Calculated properties

We ran DFT-PBEsol on Sc5AlN6(1 0 0) surface (C2/m, no. 12) (13.4 Å thick film) (remark: doubtful: the gap is so narrow that the bands may be crossed or inverted) and found that its computed Eg^dir is 0.079 eV. As measured, bulk CaCl2 (Pnnm) has a band gap of 10.5 eV (single crystal, XPS and quantum yield). We ran DFT-PBEsol on CaCl2(1 1 1) surface (Fm-3m, no. 225) (7.6 Å thick film) and found that its computed Eg^dir is 5.244 eV. When alpha-GeTe(11-20) surface (10.4 Å thick film) is calculated with HSEsol, the computed Eg^dir is 0.940 eV. When the (100) surface of WP (I41md) (9.6 Å film) is calculated with DFT (r2SCAN) (remark: doubtful: the gap is so narrow that the bands may be crossed or inverted), the computed Eg^dir is 0.094 eV. We ran DFT-PBEsol on Ge4S3Se5(1 0 0) surface (C2, no. 5) (15.3 Å thick film) and found that its computed Eg^dir is 1.355 eV. When InNbO4(0 0 1) surface (P2/c, no. 13) (7.8 Å thick film) is calculated with DFT-PBE, the computed Eg^dir is 2.521 eV. We ran GLLB-SC on an atomically thin sheet of SnGeSeTe (Pm, no. 6) (N = 3 layers) and found that its computed Eg^dir is 0.937 eV. We ran PBE+D3(BJ) on Ga2AlAs3(11-20) surface (P3m1, no. 156) (8.0 Å thick film) and found that its computed Eg^dir is 1.427 eV. We ran r2SCAN+D3(BJ) on ZrSnS4 (P2/m, no. 10) and found that its computed Eg^dir is 0.971 eV. When Cs2SnI6(1 1 1) surface (Fm-3m, no. 225) (20.9 Å thick film) is calculated with PBE0@PBE, the computed Eg^dir is 1.834 eV. We ran DFT-PBE on CaC2-II (C2/c) and found that its computed Eg^dir is 2.505 eV. When a sheet of CaHBr (P4/nmm) (1 layer) is calculated with LDA (VWN), the computed Eg^dir is 4.019 eV. We ran HSE06@PBE on an atomically thin sheet of In2Ga2Se3Te (Pm, no. 6) (1L) and found that its computed Eg^dir is 1.814 eV. When In2CS(11-20) surface (R3m, no. 160) (5.8 Å thick film) is calculated with PBE0, the computed Eg^dir is 1.676 eV. When the (100) surface of Al5P2As3 (Imm2) (5.9 Å film) is calculated with HSE06@PBE, the computed Eg^dir is 1.139 eV. When Al2SeS (Pmn2_1, no. 31) is calculated with DFT (LDA), the computed Eg^dir is 1.655 eV.